Simulation summary

Crystal & Space group & Functional & Calculated energy difference ΔE_g between the smallest direct and fundamental band gaps in TASK [eV] \\
\hline
ordered Mg₀.₇₅Zn₀.₂₅O & Cm & TASK & 0.00 \\
zincblende MgTe & - & TASK & 0.35 \\
CdSb-type ZnAs & - & TASK & 0.41 \\
Al2 Se6 Zn3 & C2 & TASK & 0.00 \\
In1 Sb1 Se1 Zn1 & R3m & TASK & 0.00 \\
In1 O6 Y3 & R-3 & TASK & 0.22 \\
Ba1 Cu2 O2 & I4₁/amd & TASK & 0.00 \\
AgZnGaS3 & Cm & TASK & 0.05 \\
Mg3 Na1 O4 Rb1 & Cm & TASK & 0.00 \\
As1 P1 Si1 Zn1 & I2₁2₁2₁ & TASK & 0.14 \\
Al2 Cu2 Se3 Te1 & C2 & TASK & 0.00 \\
In1 S6 Y3 & R3 & TASK & 0.19 \\
N2S3O & Cc & TASK & 0.10 \\
ZrSn2O6 & P42/mnm & TASK & 0.00 \\
Y4TeS5 & C2/m & TASK & 0.00 \\
KNbO3 & Amm2 & TASK & 0.91 \\